The (0 1 0) facet of In2La2Pd (C2/m, #12) (4.0 Å thick film) was studied in rev-vdW-DF2, where its E_vac − EF equals 3.61 eV. Within HSE06, a (110)-oriented slab of AuPd2Zn (thickness ~9 Å, Cu replacing the outermost Au atoms) is found to have an E_vac − EF of 4.51 eV. Within PBEsol, the (0 0 1) facet of AuCo8 (I4/mmm, #139) (7.1 Å thick film) is found to have an E_vac − EF of 4.79 eV. Within r2SCAN, the (10-10) facet of MoN2Ti (P-3m1, #164) (9.8 Å thick film) is found to have an E_vac − EF of 4.20 eV.